Simulation summary

When Sc3IrO (Cmcm, no. 63) is calculated with r2SCAN, the compression modulus is 132 GPa.

When InSiS3 (R-3) is calculated with r2SCAN, the heat of formation is -0.7 eV atom⁻¹.

We ran r2SCAN, for the best-conducting or the mean polarisation on lacunar spinel GaTa4Se8 (remark: above a zero of ε1 at 0.50 eV that is too damped to count) and found that its lowest plasmon energy for the electric field along the most conductive direction or averaged over directions is 20.64 eV.

We ran r2SCAN on the (110) surface of Ba2Ga3Sn (Pmm2) and found that its E_surf is 0.7 J m⁻².

We ran r2SCAN on Ti3Bi2 (P4/nmm, no. 129) and found that its ρ is 7.84 g/cm^3, its energy relative to competing phases is 194 meV/atom, its cohesive energy is 3.78 eV atom⁻¹ and its density of states at the Fermi energy is 0.40 per eV per atom.

We ran r2SCAN on Zr2AlSi (Amm2, no. 38) and found that its ρ is 5.25 g/cm^3, its energy relative to competing phases is 25 meV/atom, its cohesive energy is 5.69 eV atom⁻¹ and its density of states at the Fermi energy is 0.48 per eV per atom.

We ran Boltzmann equation in PET-MAD, on a structure that the potential relaxed and DFT didn't on Ag2ZnSiTe4 (I-42m, no. 121) (temperature: 300) and found that its average κL at 300 K (MLIP, BTE) is 1.96 W/(m·K), its highest principal lattice thermal conductivity at 300 K from the Peierls–Boltzmann equation with a machine-learned force field is 2.11 W/(m·K), its LTC in the most thermally resistive direction at 300 K from the phonon Boltzmann equation with MLIP force constants is 1.65 W/(m·K), its κL anisotropy (max/min) at 300 K from the phonon BTE with an ML potential is 1.28, its average lattice thermal conductivity without isotope scattering at 300 K from the Boltzmann transport equation with a machine-learned interatomic potential is 1.98 W/(m·K) and its avg. phonon linewidth/frequency (300 K, BTE, ML potential) is 2.43 %.

We ran r2SCAN on Ta3In (P4/mmm, no. 123) and found that its second-highest principal plasma energy divided by the highest is 1, its solar absorptance of a flat surface is 44 %, its luminous transmittance in daylight (10 nm film) is 22 %, its LSPR quality factor −ε′/ε″ (λ = 633 nm) is 0.00, its spectral reflectance at 633 nm is 54 % and its 633 nm reflectivity contrast between light polarizations is 6 points.

We ran r2SCAN on the (11-2) surface of Hf2CuGa3 (Cm) and found that its E_surf is 1.7 J m⁻².

When CuV(PO4)2 (P-1) is calculated with r2SCAN+U, the integrated molar absorption coefficient of the strongest IR line is 3214 km/mol per formula unit, the volume-normalised total infrared band strength is 110.50 km/mol per Å³, the fraction of the total IR intensity in the strongest line is 22 % and the ω_max(Γ) without LO-TO splitting is 1180 1/cm.

We ran r2SCAN on TiPdSi (Pnma, no. 62) and found that its compression modulus is 179 GPa.

We ran r2SCAN+U on Li4Fe3Ti3Sn2O16 (Cm, no. 8) and found that its heat of formation is -2.4 eV atom⁻¹.